First-principles data

crystal	space group	case	theory	remark	result
gaseous AsH2(OMe)	-	name: methoxyarsine	G0W0@ωB97X-D3(BJ)//ωB97X-D3(BJ)	-	negative of the energy of occupied level 7 relative to vacuum, counted from the highest, degenerate levels grouped 15.9 eV
wurtzite BeO	No. 186	interstitial K diffusion, path: the lowest for long-range travel within one plane, charge +1	DFT (r2SCAN)	a rival form or path lies close; not checked against measurements	migration barrier at a hydrostatic volumetric strain of -1.5% 1.142 eV; migration barrier at a hydrostatic volumetric strain of +1.5% 1.134 eV; hopping barrier for (001) biaxial strain of -2% 0.636 eV; hopping barrier for (001) biaxial strain of +2% 1.586 eV; diffusion barrier for the most favourable orientation under uniaxial [100] loading, strain -1% 1.038 eV; diffusion barrier for the most favourable orientation under uniaxial [100] loading, strain +1% 1.224 eV
Zn4SeS3	No. 215	I atom occupying a Se lattice site (ISe), chemically ordered alloy	hybrid DFT (HSE06)	this method missed its lab check	most positive stable charge state 1 e; lowest charge state that is stable 0.00 e
amorphous In-Ga-Zn oxide (In:Ga:Zn = 1:3:2)	-	In atom (bonded to 4 O; 2.91 Å from the defect) at interstitial H (charge -1; as H on metal; nearest metals Ga at 1.8 Å, Zn at 1.8 Å, Zn at 2.8 Å, In at 2.9 Å and Ga at 3.1 Å)	HSE06 on r²SCAN geometries	such values missed their lab check, which had only other elements; a learned potential made the glass; usually not the lowest form at this charge	¹¹⁵In quadrupolar coupling constant C_Q -228 MHz
Al(C2H5)2I adsorbed on Al3Sc(111) exposing both Al and Sc atoms	-	-	optB88-vdW//rev-vdW-DF2	the same calculation in rev-vdW-DF2 missed its lab check on binding energies; an adsorbate has partly split; some starts fell apart, so it may be short-lived	harmonic free energy of adsorption at 10 Pa and 400 °C -0.12 eV
an O vacancy with added 2 F near the interface of orthorhombic HfO2(100) on amorphous SiO2	-	0.3 Å into the orthorhombic HfO2 from interface 1	HISS	one site in one model; shallow levels aren't counted	favoured charge state with the Fermi level at the valence band edge of orthorhombic HfO2 2 e; most stable charge state for E_F at the conduction band minimum of orthorhombic HfO2 0.00 e
cubic diamond (C)	-	interstitial Ru diffusion, path: the lowest for long-range travel, charge 0	DFT (r2SCAN)	a change of spin could lower the barrier; a rival form or path lies close; this method missed its lab check	migration barrier at a hydrostatic volumetric strain of -1.5% 4.276 eV; migration barrier at a hydrostatic volumetric strain of +1.5% 4.194 eV; E_m at -2% biaxial (001) in-plane strain, most favourable orientation 4.688 eV; E_m at +2% biaxial (001) in-plane strain, most favourable orientation 3.887 eV; diffusion barrier for the most favourable orientation under uniaxial [110] loading, strain -1% 4.284 eV; diffusion barrier for the most favourable orientation under uniaxial [110] loading, strain +1% 4.159 eV
*CHCHO → *C2H2 + *O over Rh(100)	-	-	harmonic transition-state theory on RPBE//rev-vdW-DF2	-	200 °C forward rate constant, log10(k/s⁻¹) 1.3; 300 °C forward rate constant, log10(k/s⁻¹) 3.3; 400 °C forward rate constant, log10(k/s⁻¹) 4.8; log10(k_rev/s⁻¹) at 300 °C, per site at unit coverages -0.2
six-coordinate site of α-AlF3(01-12)	-	ligand transfer F* + BBr3 → Br* + BFBr2, which hands Br to a top Al atom (originally bonded to 6 F), 1.92 nm² supercell	RPBE//r²SCAN+rVV10	not checked against measurements	pre-reaction adsorption energy, negative for a bound state 0.24 eV; reaction energy ΔE = E(separated products) − E(separated reactants) -0.14 eV; energy of the adsorbed product state with respect to the separated reactants -0.02 eV; product desorption energy -0.12 eV
aqueous-phase conversion of [Si(C3H2O4)(OH)4]²⁻ to [Si(C3H2O4)2(OH)2]²⁻ with uptake of one C3H4O4 and release of 2 H2O	-	ligand, in any protonation state: malonate	ωB97M-V/SMD//B3LYP-D4 with 12 explicit outer waters plus a DLPNO-CCSD(T) correction found without them	not checked against measurements, and ωB97M-V/SMD's mean absolute error on binding constants is 2.5 log units; a species often fell apart among outer waters	log K at 25 °C 7.2
monoclinic HfO2	-	vacancy–Al defect pair (VO–AlHf), 3-fold Hf-coordinated O site, mean distance 2.08 Å, total magnetic moment 1 μB for q = 0 and 0 μB for q = -1, metastable configuration for q = -1	HISS	-	mass-weighted displacement ΔQ between charge states 0 and -1 3.12 amu^½ Å; maximum atomic displacement between charge states 0 and -1 0.17 angstrom
α-cristobalite SiO2(101) with a single-silanol surface concentration of 4.9 × 10¹⁴ cm⁻²	-	reaction O-InMe2* + H2O2 → O-InMe(OMe)* + H2O (oxidant's insertion; following O-H* + InMe3 → O-InMe2* + CH4; the grafted In is bonded to one O and one OH of the surface), cell area 1.63 nm²	r²SCAN+rVV10	not checked against measurements; other bonds change too	reaction energy after byproduct desorption, relative to the separated reactants -2.79 eV; pre-desorption reaction energy E_rxn (vs. separated reactants) -3.40 eV; desorption energy of the gas-phase product 0.61 eV
a-InGaZnO (In:Ga:Zn = 5:1:3)	-	nearest metal to an H on metal at an O vacancy holding one H (charge -1; with two electrons trapped on metals)	LAK ΔSCF on r²SCAN geometries	not checked against measurements; a learned potential made the glass; without the cell's charged background, about 0.2 eV higher per unit of positive charge; most sites may ionize in a larger cell; most sites are probably less stable than at charge +1	average In 3d binding energy shift for 5 sites occupied by In, with respect to the In average in the defect-free film -0.18 eV; In 3d binding energy minus its mean value in the defect-free film (minimum over 5 In sites) -0.45 eV; highest indium 3d binding-energy shift among the 5 sites occupied by indium, with that element's mean in the defect-free film taken as zero 0.10 eV; average Zn 2p binding energy shift for 10 sites occupied by Zn, with respect to the Zn average in the defect-free film -0.17 eV; Zn 2p binding energy minus its mean value in the defect-free film (minimum over 10 Zn sites) -0.66 eV; highest zinc 2p binding-energy shift among the 10 sites occupied by zinc, with that element's mean in the defect-free film taken as zero 0.66 eV
HfZrO4	No. 7	vacancy–Sc defect pair (VO–ScHf), O position, neighbour shell 2 Hf + 2 Zr averaging 2.19 Å, spin moment 1 μB at q = -2, 0 μB at q = -3, metastable at q = -3	hybrid DFT (HSE06)	the pair isn't bound at some charges	mass-weighted displacement ΔQ between charge states -2 and -3 1.85 amu^½ Å; maximum atomic displacement between charge states -2 and -3 0.11 angstrom
wurtzite AlN	-	Sc–Sc defect pair (ScAl–ScAl), defect charge of 0	DFT (r2SCAN)	such values missed their lab check	ΔE_B(N 1s) w.r.t. perfect bulk (initial-state approx., 1 atom, 1.3 Å from defect center) -0.25 eV; ΔE_B(N 1s) w.r.t. perfect bulk (initial-state approx., 1 atom, 2.1 Å from defect center) -0.02 eV; average change in nitrogen 1s binding energy from its perfect-crystal value for 2 atoms 2.6 Å from the defect center (initial-state approximation) -0.24 eV; average change in nitrogen 1s binding energy from its perfect-crystal value for 2 atoms 3.1 Å from the defect center (initial-state approximation) -0.28 eV; ΔE_B(N 1s) w.r.t. perfect bulk (initial-state approx., 1 atom, 3.5 Å from defect center) -0.12 eV; ΔE_B(N 1s) w.r.t. perfect bulk (initial-state approx., 1 atom, 4.3 Å from defect center) 0.42 eV
TiN	No. 225	(112) slab, Ti-terminated (111) terraces with unreconstructed steps, PBEsol-preferred edge termination at μ halfway between the pure-element limits, least-coordinated atom N with 3 neighbours, N-rich by 1.3 atoms per period relative to bulk plus terraces	LDA on rescaled PBEsol geometries	not checked against measurements	γ_surf (chemical potentials midway between the pure elements' limits) 3.48 J m-2
Ge–Ge oxidation in GeH(OH)2–GeH3 (Ge cluster model) by ClO⁻(aq)	-	microsolvated by 3 additional H2O, c(etchant) = 1 mol/L, oxidation in multiple steps	ωB97M-V/SMD//B3LYP-D4	this method missed its lab check; the change with temperature is unreliable; only the oxidant's O transfer was searched, and its Cl transfer may be much faster; ωB97M-V's barriers for Ge and SiGe are far above those from measured etch rates	maximum Gibbs energy rise from the reactants or any minimum to a later transition state at 80 °C 99.2 kJ/mol; log10 of the Eyring rate constant per bond (s⁻¹) at 80 °C and 1 M etchant -1.8
Co(CH2CHCH2)(CO)3* ⟶ Co(CH2CHCH2)(CO)2* + CO* on Co/Si-terminated CoSi(100) with an Cl areal density of 6.4 atoms per nm²	-	supercell area of 1.56 nm²	optB88-vdW//rev-vdW-DF2	the same calculation in rev-vdW-DF2 missed its lab check on clean surfaces' barriers; the barrier may be too high, as the path starts above the reactants' lowest state; the saddle has no imaginary mode on a rigid slab; the surface itself rearranges; the layer rearranges into a higher form than its reference, and a lower one may exist	transition-state energy relative to the gas-phase reactant 0.30 eV
ZrO2	No. 137	Al atom occupying a Zr lattice site (AlZr)	DD-RSH-CAM	this method missed its lab check	(1+/3+) thermodynamic transition level above the valence band edge 2.12 eV; (1+/3+) thermodynamic transition level below the conduction band edge 4.52 eV; (1−/1+) thermodynamic transition level above the valence band edge 2.23 eV
Ru(cyclo[CCHCHCHCH]) adsorbed on Al/Ru-terminated RuAl(110)	-	-	r²SCAN+rVV10//rev-vdW-DF2	the same calculation in rev-vdW-DF2 missed its lab check; an adsorbate's ring lies on the surface, and has nearly left its metal; the slab's lower magnetic state isn't used	formation energy (reference species: Ru(s), CH4(g), H2(g)) 6.09 eV
a-InZnO (In:Zn = 1:2)	-	Zn atom (bonded to 3 O; to 4 O without the defect; 2.41 Å from the defect) at an O vacancy (charge 0; the missing O was bonded to 1 In and 3 Zn; nearest metals Zn at 1.7 Å, In at 2.4 Å, Zn at 2.4 Å, Zn at 2.7 Å and Zn at 3.0 Å)	HSE06 on r²SCAN geometries	such values missed their lab check; a learned potential made the glass	⁶⁷Zn quadrupolar coupling constant C_Q 46.5 MHz
a-GaZnO (Ga:Zn = 1:5)	-	O atom (neighbours Ga at 1.84 Å (which has 4 O), Zn at 1.90 Å (3 O), Zn at 1.95 Å (4 O); 2.86 Å from the defect) at an O vacancy (charge 0; the missing O was bonded to 4 Zn; nearest metals Zn at 1.6 Å, Zn at 1.7 Å, Zn at 1.7 Å, Zn at 2.0 Å and Zn at 3.1 Å)	LAK on r²SCAN geometries	such values missed their lab check; a learned potential made the glass	¹⁷O quadrupole coupling C_Q (eQV_zz/h) 3.14 MHz; η (EFG) 0.80
cubic Y2O3	-	Si–N defect pair (SiY–NO), charge +3, C1 symmetry, local vibrational mode: the 3rd highest of 5	RPBE at r²SCAN's lattice	its lab check passed, but had no case like this	mode frequency (harmonic) 831 cm^-1
Si(100)-(2×1):F with one F on each dimer atom	-	etch step (*Si)SiF3 + Cl(g) → *Si• + SiClF3(g) (Cl• breaking the last Si-Si back bond; once the site has reacted with 2 F2), 1.18 nm² supercell	r²SCAN+rVV10	this method missed its lab check on barriers; a barrierless path may exist; its electronic state is in doubt; semilocal DFT tends to lower or remove radicals' barriers	barrier for the reverse step, starting from the adsorbed products 2.82 eV; effective barrier including desorption, defined as the largest rise from any state to a later state 0.50 eV